isolated Ru adatom on one Ni layer pseudomorphic with Co(0001) by RPBE (remark: the same calculation in r2SCAN+rVV10 missed its lab check on metal adatoms; the added element's arrangement is assumed) -> adatom adsorption energy, E_ads = E(slab+atom) − E(slab) − E(atom) -3.780 eV
isolated Na adatom on Cu(100) by RPBE (remark: the same calculation in r2SCAN+rVV10 missed its lab check on metal adatoms) -> adatom adsorption energy, E_ads = E(slab+atom) − E(slab) − E(atom) -1.616 eV
a single Mo adatom on Ta(100) by RPBE (remark: the same calculation in r2SCAN+rVV10 missed its lab check on metal adatoms) -> adatom adsorption energy, E_ads = E(slab+atom) − E(slab) − E(atom) -5.508 eV
Mo adatom (single) on Mo(110), top layer Mo_3Ge in composition by DFT-PBEsol (remark: the same calculation in r2SCAN+rVV10 missed its lab check on metal adatoms; the added element's arrangement is assumed) -> adatom adsorption energy, E_ads = E(slab+atom) − E(slab) − E(atom) -5.205 eV